a free-standing (101) film of 6 cation layers cut from tetragonal (P42/nmc) ZrO2 (indexed on a 3.6 × 3.6 × 5.2 Å cell, with 2 H2O taken up on each face, doped with 1 La for Zr and 1 interstitial H per 45 Å² cell, dopants in the second cation layer) was studied in r²SCAN+rVV10 (remark: this method missed its lab check), where its segregation energy from the film's middle (negative if favorable) equals -0.459 eV per La.
Within RPBE//rev-vdW-DF2, the reaction Ir(CH2CHCHCH2)(Cp)* → Ir(CH2CHCCH2)(Cp)* + H* on Ir(111) precovered with 7.4 O per nm² (1.61 nm² cell) (remark: the reactant is unbound in this method, so this means little) is found to have an activation barrier from the adsorbed reactant of 0.69 eV.
Within LDA + Kubo-Greenwood on PBEsol geometries, random substitution of copper by fluorine in CuAl in C2/m, no. 12 (6.0 defects per 100 lattice sites, i.e. 12% of the Cu sublattice, static lattice, directionally averaged) (remark: many defects may have changed form on relaxing) is found to have a residual resistivity of 65.3 μΩ cm and a residual resistivity per defect concentration of 11 μΩ cm per % of sites.
Within PBEsol on r²SCAN+rVV10 geometries, an MFM capacitor at 0 V (ferroelectric: tetragonal P4mm PbZr0.5Ti0.5O3 (001), both electrodes: Pt (001)) (16 cation planes thick, ending in (Zr,Ti)O2 below and PbO above, ordered alloy, fcc Pt strained to fit the film, abrupt single-domain model, polarized away from the top interface) (remark: the same calculation in HSE06 missed its lab check) is found to have an electron barrier (interface that the polarization points away from) of 1.73 eV, an electron barrier (interface that the polarization points toward) of 0.71 eV, a hole barrier (interface that the polarization points away from) of 0.68 eV and a hole barrier (interface that the polarization points toward) of 1.70 eV.
An oxygen divacancy (Va_{O}–Va_{O}) in α-Al2O3 in R-3c, no. 167 (spin magnetic moments of 1 and 0 μB in charge states -1 and -2, respectively) was studied in DFT (r2SCAN) (remark: such barriers missed their lab check, and real ones can be far lower), where its classical capture barrier from the configuration-coordinate curves (electron capture at charge -1) equals 0.13 eV and its Marcus capture barrier (electron capture at charge -1) equals 0.13 eV.
Within transition-state theory on r²SCAN+rVV10 with RPBE's prefactor, a Sb adatom on Ni(100) (remark: this method missed its lab check on barriers) is found to have a rate per path of hopping in the easiest direction (25 °C) of 0.065 s⁻¹, a rate per path of hopping in the easiest direction (100 °C) of 35 s⁻¹, a rate per path of hopping in the easiest direction (250 °C) of 45000 s⁻¹ and a rate per path of hopping in the easiest direction (400 °C) of 2.4e+06 s⁻¹.
Within r²SCAN with half a core hole, an O atom (neighbours In at 2.11 Å (which has 6 O), In at 2.16 Å (6 O), Zn at 2.27 Å (5 O), In at 2.32 Å (6 O)) in non-crystalline In–Ga–Zn oxide with [In]:[Ga]:[Zn] = 3:2:1 (sample 3, generated by quenching, no defect introduced, smeared by 1 eV, energy axis anchored to the peak position measured for ZnO) (remark: such values missed their lab check; a learned potential made the glass) is found to have an onset of the O K-edge absorption (where the cross-section reaches 0.25 Mb) of 531.16 eV, a centroid of the O K-edge absorption (over 528 to 548 eV) of 538.06 eV, a peak energy of the O K-edge absorption (1st of 3 peaks) of 533.1 eV, a peak energy of the O K-edge absorption (2nd of 3 peaks) of 540.3 eV and a peak energy of the O K-edge absorption (3rd of 3 peaks) of 546.7 eV.
Within DFT (r2SCAN), a single interstitial Rh atom in a-HfAl2O5 (0 charge state, average over supercells) (remark: a learned potential made the glass) is found to have a Bader charge of Rh (at the start of migration) of 0.03 e, a net spin moment (at the start of migration) of 1 μB, a distance from Rh to its nearest atom (at the start of migration) of 2.02 Å and a strain energy of the glass (at the start of migration) of 1.24 eV.
Zr on La's site next to interstitial H in hexagonal La2O3 in P-3m1 (charge +2, on the O site with 4 La at 2.37 to 2.45 Å) was studied in DFT (r2SCAN), where its Bader charge of O (one atom 3.8 Å from the defect's centre) equals -1.37 e and its Bader charge of La (one atom 4.9 Å from the defect's centre) equals 2.10 e.
The etch step ClF3(g) → Cl (on 1 Ta) + 3 F (each on 1 Ta) (ClF3 breaking its Cl-F bond) on bare cubic TaN(100), distorted (periodic surface cell, 1.54 nm² in area) was studied in r²SCAN+rVV10 (remark: its electronic state is in doubt; the ideal slab's distortion is peculiar to this cell), where its zero-point correction to the reaction energy (from the separated reactants to the product) equals 0.03 eV.
One impact of a neutral 50 eV Ar atom on chlorinated monoclinic HfO2(-111) bearing 2.3 terminal Cl/nm² and 6.9 μ-Cl/nm² (incident at 0° to the surface normal, trajectory 0.48 Å from Cl (height 1.1 Å above the top) and 1.72 Å from Hf (depth 0.6 Å below the top), 0 K slab, snapshot at peak projectile force) was studied in r²SCAN molecular dynamics (remark: one trajectory, not a mean), where its force on the projectile equals 59.3 eV/Å, its distance from the projectile to the nearest Cl atom equals 1.41 Å, its depth of the projectile (below the host's highest atom, negative above it) equals -2.20 Å and its kinetic energy of the projectile equals 20.17 eV.
Within CCSD(T)//ωB97X-D3(BJ), the gas-phase DEA channel Zr(GeH3)Cl3 + e⁻ → ZrCl3⁻ + GeH3 (remark: not checked against measurements; a ground state's spin is unsure) is found to have a thermochemical threshold energy at 0 K of 0.91 eV.
Within RPBE on r²SCAN geometries, a Cd atom occupying a Si lattice site (Cd_{Si}) in TiSi2 in Cmcm, no. 63 (energetically preferred site among the inequivalent ones) (remark: not checked against measurements) is found to have a solution energy (against bulk Cd and bulk Si) of 1.31 eV.
the reaction Hf(NH2)Cp2Cl* → HfCp2Cl* + NH2* on Hf/N-terminated HfN(100) was studied in rev-vdW-DF2 (remark: this method puts whole depositions too far uphill), where its reaction energy (each species adsorbed separately) equals 0.50 eV.
An O atom (bonded to 3 In and 1 Zn; 3.71 Å from the defect) at an O vacancy with one H 2.2 Å away (charge -1; as H on metal; the missing O was bonded to 1 In, 1 Ga and 2 Zn; the metals nearest to the vacant site are Zn at 1.4 Å, Ga at 1.5 Å, Zn at 2.0 Å, In at 2.4 Å and Zn at 3.4 Å) in non-crystalline In–Ga–Zn oxide with [In]:[Ga]:[Zn] = 4:2:3 was studied in HSE06 on r²SCAN geometries (remark: such values missed their lab check; a learned potential made the glass; it may ionize in a larger cell; metals trap two of the electrons, and in HSE06 such forms are almost never as stable as charge +1; the sign means little, as η is near 1), where its quadrupole coupling C_Q of ¹⁷O equals 1.01 MHz.
The F–Sc complex (F_{i}–Sc_{Si}) in 4H-SiC (4H polytype, charge +1, spin 1/2, on the quasi-cubic site of Si, about Cs symmetry, nucleus: Si with 4 C at 1.84 to 1.97 Å and 1 Sc at 2.60 Å, 1.88 Å from the atom with the most spin) was studied in PBEsol on HSE06 geometries, where its net spin on the atom (in its Voronoi cell) equals 0.010 electrons.
Within DFT (r2SCAN), Cr segregated at the Σ9 (114)[1-10] symmetric tilt grain boundary in bcc Mo (solute swapped for a Mo atom 1.5 Å from the plane of the boundary, one per 0.84 nm² of boundary area) (remark: this method missed its lab check) is found to have a segregation energy from a substitutional site in bulk Mo (negative if bound) of -0.24 eV.
Mg on Al's site next to a vacancy of N in wurtzite AlN in P63mc (charge -1, spin 1/2, about Cs symmetry, nucleus: Al with 3 N at 1.90 to 1.94 Å, 3.12 Å from the atom with the most spin, mean of 2 alike) was studied in PBEsol on HSE06 geometries, where its quadrupole coupling eQVzz/h of ²⁷Al equals 5.29 MHz and its net spin on the atom (in its Voronoi cell) equals 0.130 electrons.
Within hybrid DFT (HSE06), Pt on Si's site near the interface of pseudomorphic Si0.75Ge0.25 on Si(001) (d = 1.9 Å into Si from interface 1, 4 bonded Si neighbours) (remark: one site in one model) is found to have a net spin moment (charge state -1) of 1 μB, a length of the Pt atom's shortest bond, to Si (charge state -1) of 2.309 Å, an intrinsic atomic orbital (IAO) charge of the Pt atom (charge state -1) of 0.26 e and a largest Hirshfeld spin of one atom, on Pt (charge state -1) of 0.23 μB.
single Co atom on freestanding pristine monolayer TiS2 in the 1T phase (in its most strongly bound position) was studied in r²SCAN+rVV10, where its distance from the sheet's mid-plane equals 1.09 Å, its Bader charge of Co equals 0.41 e, its Hirshfeld moment of Co equals 1.20 μB, its net spin moment equals 1 μB, its shortest Co-S distance equals 2.13 Å and its shortest Co-Ti distance equals 2.50 Å.
the formation of SiBr(OH)2(SiH3) and SiH3Br from Br2 and Si(OH)2(SiH3)2 in aqueous solution (undissociated solutes at 1 mol L⁻¹ in pure water, no explicit solvent molecules) was studied in ωB97M-V/SMD//B3LYP-D4 (remark: checked against only a few measurements), where its Gibbs energy of reaction at 25 °C equals -309.0 kJ/mol and its electronic energy of reaction equals -308.6 kJ/mol.
The N–C complex (N_{Ge}–C_{Ge}) in Ge-I (at the measured lattice, charge -1, C3v symmetry, local vibrational mode: the 2nd highest of 3, 2-fold degenerate) was studied in DFT-PBEsol (remark: the cell may be too small), where its harmonic wavenumber (64-site cell, one k-point) equals 568 cm-1.
Within rev-vdW-DF2, SiH2Cl adsorbed on Si-terminated Mo3Si(110) precovered with 17.7 F per nm² (slab area 1.35 × 10⁻¹⁴ cm² per cell) (remark: the surface itself rearranges) is found to have a shortest bond from adsorbate Si to surface Si of 2.40 Å, a Si-H bond length within the adsorbate of 1.49 Å and a Si-Cl bond length within the adsorbate of 2.06 Å.
Within r²SCAN + Kubo-Greenwood on PBEsol geometries, randomly placed Ru atoms on Al sites in Al in Fm-3m (12.0 per 100 lattice sites, atoms at rest, averaged over directions) is found to have a residual resistivity of 71.4 μΩ cm and a residual resistivity per defect concentration of 5.9 μΩ cm per % of sites.